DFT results

Calculations on a neutral O interstitial in TlNiGaF6 (P312) (27-atom cell, from the pure elements) with r²SCAN+rVV10 yield a formation energy of 2.1 eV.

With HSE, we obtain for the neutral Csᵢ defect in AuRbCsP (Ama2, no. 40) (32-atom cell, chemical potentials of the pure elements) (remark: doubtful: it includes the strain energy of another functional's geometry) a formation energy of 2.6 eV.

With PET-OMat-S (machine-learned potential), we obtain for the neutral V_{Sb} defect in ordered InP₀.₇₅Sb₀.₂₅ (Pmm2, no. 25) (32-atom cell, chemical potentials of the pure elements) a formation energy of 1.4 eV.

With vdW-DF-cx, we obtain for the neutral Zn_{Sn} defect in Sn₂Zn₃CdO₈ (R-3m, no. 166) (28-atom cell, chemical potentials of the pure elements) (remark: doubtful: it includes the strain energy of another functional's geometry) a formation energy of 3.0 eV.

With r²SCAN, we obtain for the neutral V_{I} defect (site 3 of 3) in CuI₃ (P-1, no. 2) (supercell size: 32 atoms, chemical potential limit: Cu-rich) a formation energy of 0.3 eV.

With vdW-DF3-opt2, we obtain for the neutral V_{C} defect (site 5 of 7) in Ta₄Hf₃C₇ (P1, no. 1) (42-atom cell, chemical potentials of the pure elements) (remark: doubtful: it includes the strain energy of another functional's geometry) a formation energy of 1.4 eV.

Calculations on the neutral Cd_{Na} defect (site 2 of 2) in SnCdNa₂Cl₆ (R3, no. 146) (30-atom cell, chemical potentials of the pure elements) with r²SCAN yield a formation energy of 3.4 eV.

With PET-MAD-S 1.6 (machine-learned potential), we obtain for the neutral Zn_{Ru} defect (next to 6 Ru, 6 Si and 2 Zn) in ZnRu₆Si₅ (C2/m, no. 12) (24-atom cell, chemical potentials of the pure elements) a formation energy of 1.7 eV.

With HSE, we obtain for the neutral V_{Ga} defect in Ga₂S₂Se (I4₁md, no. 109) (40-atom cell, chemical potentials of the pure elements) a formation energy of 3.7 eV.

Calculations on the neutral V_{Ga} defect (site 2 of 4) in Ga₄InAsSb₄ (Cm, no. 8) (30-atom cell, chemical potentials of the pure elements) with r²SCAN (remark: doubtful) yield a formation energy of 2.3 eV.

With GGA-PBEsol, we obtain for a neutral Al vacancy in Ti9InAl2 (P4/mmm) (24-atom cell, from the pure elements) a formation energy of 3.7 eV.

Calculations on the neutral V_{N} defect (site 4 of 5) in ordered In₀.₈Al₀.₂N (Cm, no. 8) (30-atom cell, chemical potentials of the pure elements) with r²SCAN+D3(BJ)-ATM+SOC (remark: doubtful: it includes the strain energy of another functional's geometry) yield a formation energy of 1.9 eV.

Calculations on the neutral Heᵢ defect in Al₃Rh₄Mg (P4/mmm, no. 123) (32-atom cell, chemical potentials of the pure elements) with DFT-LDA (remark: doubtful: it includes the strain energy of another functional's geometry) yield a formation energy of 4.5 eV.

With N12, we obtain for the neutral V_{N} defect (site 1 of 2) in Ti₄N₃ (I4/mmm, no. 139) (supercell size: 35 atoms, chemical potential limit: Ti-rich) (remark: doubtful: it includes the strain energy of another functional's geometry) a formation energy of 0.2 eV.

Calculations on the neutral V_{Mg} defect in Mn₂MgTe₄ (I4₁/amd, no. 141) (28-atom cell, chemical potentials of the pure elements) with r²SCAN yield a formation energy of 2.1 eV.

Calculations on the neutral Ni_{Al} defect in Al₃Ni₂La (P6/mmm, no. 191) (36-atom cell, chemical potentials of the pure elements) with HSE (remark: doubtful: it includes the strain energy of another functional's geometry) yield a formation energy of 0.9 eV.

Calculations on the neutral Sb_{Hf} defect (3-fold site) in Hf₃C₂Sb (P6₃/mmc, no. 194) (48-atom cell, chemical potentials of the pure elements) with MACE-MPA-0 (machine-learned potential) yield a formation energy of 4.1 eV.

Calculations on the neutral V_{B} defect in GaPbBO₄ (Pnma, no. 62) (28-atom cell, chemical potentials of the pure elements) with SOGGA (remark: doubtful: it includes the strain energy of another functional's geometry) yield a formation energy of 10.5 eV.

Calculations on the neutral Cu_{Po} defect in CuBa₂PoO₆ (Fm-3m, no. 225) (40-atom cell, chemical potentials of the pure elements) with PET-MAD-S 1.6 (machine-learned potential) yield a formation energy of 3.5 eV.

With GGA-PBEsol, we obtain for the neutral V_{Ti} defect (site 3 of 3) in Ti₅Te (Cmmm, no. 65) (supercell size: 36 atoms, chemical potential limit: Ti-rich) a formation energy of 1.8 eV.

With GGA-PBEsol, we obtain for the neutral V_{Sc} defect in ScMg₂SbO₆ (R3, no. 146) (40-atom cell, chemical potentials of the pure elements) a formation energy of 13.9 eV.

With MACE-MPA-0 (machine-learned potential), we obtain for a neutral Hf-on-Al antisite in Hf2IrAl3 (R-3m) (24-atom cell, from the pure elements) a formation energy of 0.9 eV.

Calculations on a neutral Ag-on-Sr antisite in BaSrAgSb (F-43m) (32-atom cell, from the pure elements) with r²SCAN yield a formation energy of 2.4 eV.

With HSE, we obtain for the neutral V_{Au} defect in AuIr₃Y₂Si₄ (C222, no. 21) (40-atom cell, chemical potentials of the pure elements) (remark: doubtful: it includes the strain energy of another functional's geometry) a formation energy of 0.5 eV.